AlSnBrCl4 [C2/m]
functional: r²SCAN+rVV10
nearest neighbours (Al–Cl): 2.13 Å
nearest neighbours (Sn–Br): 2.72 Å

MgFePd14 [P4/mmm]
functional: r2SCAN
nearest neighbours (Fe–Pd): 2.71 Å
nearest neighbours (Pd–Pd): 2.73 Å
nearest neighbours (Mg–Pd): 2.74 Å

Y₅MgAg₄ [P4/mmm]
functional: r2SCAN
nearest neighbours (Y–Ag): 3.11 Å
nearest neighbours (Y–Mg): 3.29 Å

ZrNiPdAl5 [I4mm]
functional: r2SCAN
nearest neighbours (Ni–Al): 2.44 Å
nearest neighbours (Pd–Al): 2.49 Å
nearest neighbours (Zr–Al): 2.86 Å